Simulation summary

## NaCl-type SnSe, neutral V(Se), 32-atom supercell, Se-rich conditions
LDA results
remark: doubtful
defect formation energy: 2.10 eV

## pyrite-type ZnSe2, neutral V(Zn), 24-atom supercell, Zn-rich conditions
vdW-DF results
defect formation energy: 2.11 eV